Computed values

| crystal | symmetry | system | theory | result |
|---|---|---|---|---|
| clean (0001) facet of α-Al<sub>2</sub>O<sub>3</sub> | - | surface unit cell of 1.37 nm² | r2SCAN+rVV10 | highest occupied energy level of the slab with respect to vacuum -6.65 eV; conduction band edge position of the slab vs. vacuum -1.28 eV |
| RhSi | Pnma, orthorhombic | randomly distributed Rh vacancies, concentration 24% on the rhodium sublattice, 12.0 per 100 sites overall | r2SCAN on PBEsol geometries | g(E<sub>F</sub>), electronic density of states per atom at the Fermi level 0.30 states/(eV atom) |